First-principles data

compound  space group  case  theory  remark  result  measured
NiAs-type BaO  P63/mmc  -  DFT (PBEsol)  -  stiffness matrix element C33 172.3 GPa; stiffness matrix element C44 25.26 GPa; Poisson's ratio from the Hill-averaged bulk and shear moduli 0.326; v_L (polycrystal) 4.266 km/s; v_t (polycrystal) 2.167 km/s; elastic Debye temperature θ_D 267.0 K  BaO (rock salt, Fm-3m): Poisson's ratio = 0.282 (280 K, adiabatic, Hill average of single-crystal constants, ultrasonic pulse), longitudinal speed of sound = 4.528 km/s (296 K, adiabatic, Hill average of single-crystal constants, ultrasonic pulse), transverse speed of sound = 2.43 km/s (polycrystal), Debye temperature = 297 K (296 K, from elastic constants, Hill average of single-crystal constants)
NbRh2Zn  P4/mmm  -  optB86b-vdW  -  density of electronic states g(E) within roughly 0.2 eV on either side of the Fermi level 0.776 states/eV per atom; Fermi-surface average of v_F 4.974 10⁵ m/s  -
FrRbTiCl6  F-43m  -  r2SCAN+D3(BJ)-ATM  without LO-TO splitting  highest phonon wavenumber at q = 0 (without LO–TO splitting) 326 cm⁻¹  -
SnHfSi2O8  Cmmm  -  DFT (PBEsol)  -  enthalpy of formation -2.5 eV per atom  -
NaHgBiF6  P3  -  DFT (PBEsol)  -  lowest optical-branch frequency at the BZ center (negative for an imaginary mode) 59.22 cm⁻¹; one-third of the trace of the high-frequency dielectric tensor 3.375; long-wavelength refractive index n_∞ averaged over polarisation directions 1.837; n_e − n_o 0.053  -
InAl3P3As  P3m1  -  DFT (PBEsol)  -  lowest optical-branch frequency at the BZ center (negative for an imaginary mode) 53.55 cm⁻¹  -
Ti2PtAl3  R-3m  -  HISS  doubtful: a missing or small moment may come from starting with too little spin, or none  density of electronic states g(E) within roughly 0.2 eV on either side of the Fermi level 0.466 states/eV per atom  -
CsI2  C2/m  (100)-plane biaxial strain: +2%  DFT (PBEsol)  without LO-TO splitting  highest phonon wavenumber at q = 0 (without LO–TO splitting) 159 cm⁻¹  -